Calculated properties

Task: estimate the r2SCAN result for a Si vacancy near the interface of SiO2 on 4H-SiC(11-20) (5.3 Å into the 4H-SiC from interface 2, at a site bonded to 4 C) (remark: one site in one model; the same calculation in HSE06 missed its lab check).
Answer: -1/-2 trap level above the valence band edge of 4H-SiC 1.99 eV and -2/-3 trap level above the valence band edge of 4H-SiC 2.48 eV